amorphous InGaZnO4 (cooled at 270 K/ps), O atom (bonded to 2 In and 1 Ga; 3.30 Å from the defect) at interstitial H (charge +1; as a hydroxyl; nearest metals Zn at 2.5 Å, In at 2.8 Å, In at 2.8 Å, Ga at 3.0 Å and In at 3.1 Å) by LAK on r2SCAN geometries (remark: such values missed their lab check; a learned potential made the glass) -> oxygen-17 quadrupolar coupling C_Q 4.61 MHz